DFT results

w-aluminum nitride, V_{N}–H_{i}, +2 charge state, C_3v configuration
functional: PBEsol at r2SCAN's lattice
remark: the H fills the vacancy
mean H–Al distance (defect H to 3 Al neighbours): 2.024 Å